Simulation summary

DFT (PBEsol) run on rhombohedral Pb3Sn2S2Se3 in R-3m, (11-20) surface, slab thickness = 4.3 Å finished: ionization potential (IP) = 4.82 eV